Relaxed structures from a DFT study of CH3O adsorbed on Ru(0001) precovered with 1.3 hfac per nm²

They can include metastable forms and reference structures, such as a clean host or a free molecule. Learned potentials proposed many of the starting structures, and made any amorphous part.

A slab (C11F12H5O5Ru100), relaxed in rev-vdW-DF2 with the first 50 atoms held:
133
Lattice="13.5531 0 0 -6.7765 11.7373 0 0 0 25" pbc="T T F"
Ru 0 1.565 6
Ru 2.711 1.565 6
Ru 5.421 1.565 6
Ru 8.132 1.565 6
Ru 10.842 1.565 6
Ru -1.355 3.912 6
Ru 1.355 3.912 6
Ru 4.066 3.912 6
Ru 6.777 3.912 6
Ru 9.487 3.912 6
Ru -2.711 6.26 6
Ru 0 6.26 6
Ru 2.711 6.26 6
Ru 5.421 6.26 6
Ru 8.132 6.26 6
Ru -4.066 8.607 6
Ru -1.355 8.607 6
Ru 1.355 8.607 6
Ru 4.066 8.607 6
Ru 6.776 8.607 6
Ru -5.421 10.955 6
Ru -2.711 10.955 6
Ru 0 10.955 6
Ru 2.711 10.955 6
Ru 5.421 10.955 6
Ru 1.355 0.782 8.138
Ru 4.066 0.782 8.138
Ru 6.777 0.782 8.138
Ru 9.487 0.782 8.138
Ru 12.198 0.782 8.138
Ru 0 3.13 8.138
Ru 2.711 3.13 8.138
Ru 5.421 3.13 8.138
Ru 8.132 3.13 8.138
Ru 10.843 3.13 8.138
Ru -1.355 5.477 8.138
Ru 1.355 5.477 8.138
Ru 4.066 5.477 8.138
Ru 6.777 5.477 8.138
Ru 9.487 5.477 8.138
Ru -2.711 7.825 8.138
Ru 0 7.825 8.138
Ru 2.711 7.825 8.138
Ru 5.421 7.825 8.138
Ru 8.132 7.825 8.138
Ru -4.066 10.172 8.138
Ru -1.355 10.172 8.138
Ru 1.355 10.172 8.138
Ru 4.066 10.172 8.138
Ru 6.777 10.172 8.138
Ru 5.438 1.582 10.25
Ru 4.085 3.91 10.239
Ru 0 1.574 10.279
Ru 2.704 1.558 10.255
Ru 8.14 1.558 10.285
Ru 10.845 1.57 10.28
Ru -1.351 3.908 10.291
Ru 1.358 3.909 10.278
Ru 6.793 3.917 10.276
Ru 9.501 3.91 10.281
Ru -2.712 6.25 10.273
Ru 0.005 6.26 10.27
Ru 2.706 6.266 10.271
Ru 5.412 6.259 10.252
Ru 8.129 6.269 10.268
Ru -4.067 8.612 10.312
Ru -1.342 8.617 10.271
Ru 1.361 8.608 10.286
Ru 4.061 8.611 10.271
Ru 6.777 8.599 10.269
Ru -5.428 10.956 10.283
Ru -2.699 10.969 10.28
Ru 0.008 10.96 10.279
Ru 2.705 10.959 10.283
Ru 5.428 10.964 10.282
Ru 6.797 0.791 12.334
Ru 9.492 0.784 12.347
Ru 12.158 0.762 12.33
Ru 5.455 3.15 12.315
Ru 8.153 3.1 12.331
Ru 10.842 3.131 12.335
Ru -1.355 5.499 12.345
Ru 1.388 5.487 12.331
Ru 4.037 5.469 12.312
Ru -2.637 7.826 12.319
Ru 2.709 7.815 12.338
Ru 6.768 10.123 12.346
Ru -1.314 10.205 12.336
Ru 1.363 10.176 12.339
Ru 4.036 10.189 12.331
Ru -4.051 10.252 12.338
Ru 4.112 0.799 12.373
Ru 0.022 3.087 12.371
Ru 2.732 3.151 12.358
Ru 6.738 5.442 12.392
Ru 9.462 5.503 12.351
Ru 0 7.819 12.367
Ru 5.352 7.806 12.389
Ru 1.288 0.75 12.456
Ru 8.189 7.854 12.46
O -1.372 7.018 13.882
O 0.892 2.152 14.13
O 8.689 6.497 14.096
O 7.262 8.943 14.085
O -4.473 11.411 14.121
C 7.452 5.902 14.346
C 6.135 8.17 14.343
C 3.419 0.449 14.373
C 2.133 2.727 14.36
C 6.25 6.72 14.447
C 3.323 1.894 14.463
H 4.174 2.375 14.951
F 1.177 4.844 15
H 5.421 6.241 14.972
F -1.993 10.29 14.96
F 8.47 3.851 15.091
F 4.878 10.075 15.103
C -1.513 6.961 15.315
C 2.06 3.861 15.375
C 7.561 4.814 15.411
C 5.251 8.804 15.417
C -2.418 11.533 15.377
F 5.468 0.531 15.606
F 6.375 4.191 15.627
F 3.259 4.463 15.566
H -2.506 6.552 15.553
F 4.118 8.091 15.627
H -0.726 6.312 15.723
H -1.417 7.976 15.722
F 1.632 3.416 16.578
F 7.963 5.341 16.593
F 5.912 8.875 16.597
F -3.032 11.332 16.564

A slab (C11F12H5O5Ru100), relaxed in rev-vdW-DF2 with the first 50 atoms held:
133
Lattice="13.5531 0 0 -6.7765 11.7373 0 0 0 25" pbc="T T F"
Ru 0 1.565 6
Ru 2.711 1.565 6
Ru 5.421 1.565 6
Ru 8.132 1.565 6
Ru 10.842 1.565 6
Ru -1.355 3.912 6
Ru 1.355 3.912 6
Ru 4.066 3.912 6
Ru 6.777 3.912 6
Ru 9.487 3.912 6
Ru -2.711 6.26 6
Ru 0 6.26 6
Ru 2.711 6.26 6
Ru 5.421 6.26 6
Ru 8.132 6.26 6
Ru -4.066 8.607 6
Ru -1.355 8.607 6
Ru 1.355 8.607 6
Ru 4.066 8.607 6
Ru 6.776 8.607 6
Ru -5.421 10.955 6
Ru -2.711 10.955 6
Ru 0 10.955 6
Ru 2.711 10.955 6
Ru 5.421 10.955 6
Ru 1.355 0.782 8.138
Ru 4.066 0.782 8.138
Ru 6.777 0.782 8.138
Ru 9.487 0.782 8.138
Ru 12.198 0.782 8.138
Ru 0 3.13 8.138
Ru 2.711 3.13 8.138
Ru 5.421 3.13 8.138
Ru 8.132 3.13 8.138
Ru 10.843 3.13 8.138
Ru -1.355 5.477 8.138
Ru 1.355 5.477 8.138
Ru 4.066 5.477 8.138
Ru 6.777 5.477 8.138
Ru 9.487 5.477 8.138
Ru -2.711 7.825 8.138
Ru 0 7.825 8.138
Ru 2.711 7.825 8.138
Ru 5.421 7.825 8.138
Ru 8.132 7.825 8.138
Ru -4.066 10.172 8.138
Ru -1.355 10.172 8.138
Ru 1.355 10.172 8.138
Ru 4.066 10.172 8.138
Ru 6.777 10.172 8.138
Ru 5.415 6.257 10.248
Ru -0.005 1.568 10.287
Ru 2.707 1.562 10.272
Ru 5.428 1.579 10.255
Ru 8.138 1.556 10.285
Ru 10.851 1.567 10.289
Ru -1.351 3.901 10.284
Ru 1.353 3.906 10.275
Ru 4.063 3.908 10.262
Ru 6.787 3.913 10.264
Ru 9.494 3.91 10.282
Ru -2.718 6.235 10.265
Ru 0.007 6.246 10.264
Ru 2.706 6.264 10.268
Ru 8.13 6.266 10.269
Ru -4.079 8.616 10.295
Ru -1.344 8.618 10.258
Ru 1.372 8.608 10.295
Ru 4.067 8.61 10.275
Ru 6.773 8.602 10.27
Ru -5.43 10.956 10.284
Ru -2.7 10.963 10.265
Ru 0.007 10.956 10.274
Ru 2.708 10.955 10.29
Ru 5.425 10.955 10.28
Ru 1.335 0.802 12.338
Ru 9.529 0.808 12.343
Ru 12.207 0.769 12.338
Ru 0.007 3.126 12.341
Ru 2.713 3.136 12.332
Ru 8.143 3.109 12.332
Ru 10.845 3.128 12.338
Ru 5.414 3.169 12.321
Ru 1.394 5.448 12.332
Ru 4.03 5.46 12.318
Ru -2.644 7.777 12.289
Ru -0.001 7.756 12.33
Ru 2.717 7.802 12.34
Ru -3.984 10.2 12.334
Ru 4.035 10.183 12.334
Ru 4.06 0.843 12.381
Ru 6.8 0.84 12.417
Ru 6.746 5.439 12.39
Ru -1.344 5.475 12.361
Ru 9.453 5.494 12.355
Ru 5.364 7.811 12.396
Ru 8.196 7.85 12.44
Ru -1.35 10.132 12.412
Ru 1.351 10.138 12.371
Ru 6.816 10.157 12.356
O -1.372 7.051 13.864
O 8.684 6.545 14.089
O 7.277 8.976 14.08
O 0.045 10.306 14.062
O -2.756 10.351 14.088
C 7.447 5.952 14.341
C 6.14 8.219 14.339
C -2.644 11.719 14.332
C 6.242 6.77 14.437
C -0.027 11.664 14.356
C 5.456 0.588 14.454
F 1.839 0.161 15.035
H 5.473 1.538 14.992
H 5.418 6.29 14.971
F 4.846 10.125 15.043
F 9.04 0.051 15.095
F 8.575 4.025 15.194
C -1.474 7.171 15.295
C 3.128 0.438 15.389
C 7.573 4.903 15.44
C 5.252 8.87 15.398
C 7.745 0.279 15.459
F 3.204 1.769 15.623
F 6.426 4.197 15.607
H -2.439 6.751 15.614
F 4.134 8.144 15.639
H -1.417 8.237 15.559
F 7.655 1.57 15.836
H -0.643 6.618 15.755
F 7.856 5.492 16.631
F 5.917 8.998 16.568
F 0.739 11.251 16.555
F -3.43 11.54 16.564

A slab (C11F12H5O5Ru100), relaxed in rev-vdW-DF2 with the first 50 atoms held:
133
Lattice="13.5531 0 0 -6.7765 11.7373 0 0 0 25" pbc="T T F"
Ru 0 1.565 6
Ru 2.711 1.565 6
Ru 5.421 1.565 6
Ru 8.132 1.565 6
Ru 10.842 1.565 6
Ru -1.355 3.912 6
Ru 1.355 3.912 6
Ru 4.066 3.912 6
Ru 6.777 3.912 6
Ru 9.487 3.912 6
Ru -2.711 6.26 6
Ru 0 6.26 6
Ru 2.711 6.26 6
Ru 5.421 6.26 6
Ru 8.132 6.26 6
Ru -4.066 8.607 6
Ru -1.355 8.607 6
Ru 1.355 8.607 6
Ru 4.066 8.607 6
Ru 6.776 8.607 6
Ru -5.421 10.955 6
Ru -2.711 10.955 6
Ru 0 10.955 6
Ru 2.711 10.955 6
Ru 5.421 10.955 6
Ru 1.355 0.782 8.138
Ru 4.066 0.782 8.138
Ru 6.777 0.782 8.138
Ru 9.487 0.782 8.138
Ru 12.198 0.782 8.138
Ru 0 3.13 8.138
Ru 2.711 3.13 8.138
Ru 5.421 3.13 8.138
Ru 8.132 3.13 8.138
Ru 10.843 3.13 8.138
Ru -1.355 5.477 8.138
Ru 1.355 5.477 8.138
Ru 4.066 5.477 8.138
Ru 6.777 5.477 8.138
Ru 9.487 5.477 8.138
Ru -2.711 7.825 8.138
Ru 0 7.825 8.138
Ru 2.711 7.825 8.138
Ru 5.421 7.825 8.138
Ru 8.132 7.825 8.138
Ru -4.066 10.172 8.138
Ru -1.355 10.172 8.138
Ru 1.355 10.172 8.138
Ru 4.066 10.172 8.138
Ru 6.777 10.172 8.138
Ru 2.72 10.951 10.249
Ru 0.003 1.567 10.286
Ru 2.72 1.554 10.279
Ru 5.413 1.559 10.276
Ru 8.149 1.563 10.286
Ru 10.846 1.583 10.3
Ru -1.357 3.916 10.282
Ru 1.358 3.912 10.281
Ru 4.058 3.915 10.282
Ru 6.771 3.916 10.272
Ru 9.49 3.9 10.254
Ru -2.692 6.263 10.261
Ru 0.014 6.257 10.283
Ru 2.712 6.252 10.281
Ru 5.419 6.262 10.28
Ru 8.117 6.272 10.257
Ru -4.066 8.604 10.272
Ru -1.347 8.591 10.255
Ru 1.351 8.615 10.284
Ru 4.077 8.609 10.286
Ru 6.771 8.612 10.274
Ru 5.422 10.946 10.289
Ru -5.431 10.967 10.27
Ru -2.724 10.963 10.255
Ru 0.009 10.963 10.251
Ru 1.348 0.769 12.328
Ru 6.753 0.788 12.341
Ru 9.501 0.762 12.34
Ru 12.244 0.779 12.332
Ru 0.031 3.102 12.338
Ru 2.699 3.131 12.329
Ru 5.374 3.15 12.329
Ru 8.104 3.17 12.324
Ru 1.394 5.484 12.337
Ru 4.056 5.492 12.338
Ru 9.469 5.501 12.284
Ru 0.043 7.829 12.335
Ru 2.711 7.783 12.328
Ru 5.417 7.827 12.338
Ru 8.082 7.827 12.33
Ru -4.088 10.112 12.338
Ru -1.334 10.139 12.296
Ru 6.763 10.173 12.339
Ru 6.809 5.431 12.38
Ru -1.348 5.478 12.359
Ru -2.741 7.885 12.369
Ru 1.364 10.169 12.352
Ru 4.079 10.16 12.377
Ru 4.063 0.768 12.511
Ru 10.848 3.138 12.498
O 2.721 10.97 13.834
O 7.783 4.379 14.067
O -3.19 9.231 14.061
O 6.448 0.843 14.334
C 9.078 4.921 14.286
O -1.436 5.15 14.342
C -2.069 10.074 14.289
C 5.117 0.888 14.517
C 10.062 3.815 14.497
C -2.069 3.981 14.522
C -2.522 11.483 14.507
F 5.255 3.241 14.887
F 0.035 2.948 14.987
H 9.665 2.935 15.02
H -3.477 11.59 15.037
F 8.141 7 15.052
F -0.832 8.183 15.098
C 2.734 11.016 15.278
C 4.726 2.072 15.394
C -1.262 3.056 15.427
C 8.986 5.969 15.395
C -1.243 9.449 15.411
F 11.793 1.797 15.51
F 3.393 2.256 15.516
H 3.703 11.415 15.605
H 1.911 11.664 15.61
F -3.38 6.512 15.704
H 2.592 9.996 15.661
F -0.136 10.166 15.704
F 8.472 5.427 16.53
F 5.237 1.938 16.635
F -1.968 9.347 16.552
F -1.2 3.549 16.68

A slab (C11F12H5O5Ru100), relaxed in rev-vdW-DF2 with the first 50 atoms held:
133
Lattice="13.5531 0 0 -6.7765 11.7373 0 0 0 25" pbc="T T F"
Ru 0 1.565 6
Ru 2.711 1.565 6
Ru 5.421 1.565 6
Ru 8.132 1.565 6
Ru 10.842 1.565 6
Ru -1.355 3.912 6
Ru 1.355 3.912 6
Ru 4.066 3.912 6
Ru 6.777 3.912 6
Ru 9.487 3.912 6
Ru -2.711 6.26 6
Ru 0 6.26 6
Ru 2.711 6.26 6
Ru 5.421 6.26 6
Ru 8.132 6.26 6
Ru -4.066 8.607 6
Ru -1.355 8.607 6
Ru 1.355 8.607 6
Ru 4.066 8.607 6
Ru 6.776 8.607 6
Ru -5.421 10.955 6
Ru -2.711 10.955 6
Ru 0 10.955 6
Ru 2.711 10.955 6
Ru 5.421 10.955 6
Ru 1.355 0.782 8.138
Ru 4.066 0.782 8.138
Ru 6.777 0.782 8.138
Ru 9.487 0.782 8.138
Ru 12.198 0.782 8.138
Ru 0 3.13 8.138
Ru 2.711 3.13 8.138
Ru 5.421 3.13 8.138
Ru 8.132 3.13 8.138
Ru 10.843 3.13 8.138
Ru -1.355 5.477 8.138
Ru 1.355 5.477 8.138
Ru 4.066 5.477 8.138
Ru 6.777 5.477 8.138
Ru 9.487 5.477 8.138
Ru -2.711 7.825 8.138
Ru 0 7.825 8.138
Ru 2.711 7.825 8.138
Ru 5.421 7.825 8.138
Ru 8.132 7.825 8.138
Ru -4.066 10.172 8.138
Ru -1.355 10.172 8.138
Ru 1.355 10.172 8.138
Ru 4.066 10.172 8.138
Ru 6.777 10.172 8.138
Ru 4.062 3.916 10.247
Ru -4.081 8.617 10.25
Ru -1.343 8.624 10.242
Ru 8.136 1.55 10.252
Ru -0.002 1.561 10.279
Ru 2.701 1.571 10.292
Ru 5.421 1.578 10.285
Ru 10.841 1.567 10.28
Ru -1.344 3.911 10.281
Ru 1.354 3.901 10.283
Ru 6.754 3.914 10.27
Ru 9.505 3.914 10.264
Ru -2.701 6.244 10.253
Ru -0.003 6.269 10.279
Ru 2.721 6.263 10.28
Ru 5.408 6.266 10.286
Ru 8.14 6.26 10.27
Ru 1.364 8.606 10.283
Ru 4.068 8.61 10.277
Ru 6.77 8.619 10.272
Ru -5.412 10.944 10.281
Ru -2.712 10.938 10.275
Ru 0.017 10.952 10.283
Ru 2.716 10.965 10.293
Ru 5.418 10.953 10.288
Ru 1.341 0.791 12.33
Ru 4.023 0.76 12.32
Ru 6.744 0.824 12.322
Ru 12.227 0.752 12.337
Ru 0.047 3.133 12.334
Ru 8.12 3.144 12.287
Ru -1.316 5.473 12.332
Ru 1.315 5.506 12.324
Ru 6.771 5.494 12.32
Ru -2.69 7.798 12.283
Ru 0.023 7.823 12.331
Ru 2.723 7.816 12.343
Ru 5.407 7.825 12.335
Ru 8.11 7.765 12.344
Ru 1.382 10.142 12.334
Ru 4.069 10.143 12.343
Ru 6.77 10.158 12.329
Ru 2.673 3.125 12.364
Ru 10.853 3.128 12.361
Ru 4.055 5.494 12.363
Ru 9.465 5.54 12.366
Ru -1.344 10.165 12.362
Ru 9.497 0.778 12.498
Ru 5.475 3.081 12.479
Ru -4.069 10.16 12.505
O 3.99 3.957 13.813
O 6.46 2.025 14.097
O 9.037 6.87 14.067
C 7.768 2.554 14.293
O 10.806 2.743 14.335
C -3.401 7.727 14.277
O -1.711 10.281 14.339
C 8.734 1.432 14.501
C 10.158 1.582 14.521
C -3.878 9.127 14.497
C -3.042 10.288 14.518
F 3.836 0.896 14.911
F 12.252 0.527 14.978
H 8.329 0.559 15.03
F 6.92 4.681 15.044
H -4.835 9.212 15.026
F -2.161 5.838 15.08
C 3.919 4.026 15.261
C 10.955 0.646 15.426
C 7.708 3.604 15.401
C -2.526 7.124 15.375
C -3.462 11.451 15.406
H 2.861 4.093 15.546
F 3.668 11.135 15.511
F -4.797 11.621 15.512
H 4.466 4.917 15.594
F -1.391 7.823 15.582
H 4.378 3.121 15.677
F 8.908 4.09 15.737
F 7.137 3.095 16.528
F -3.192 7.071 16.557
F 11.03 1.144 16.676
F -2.964 11.319 16.651
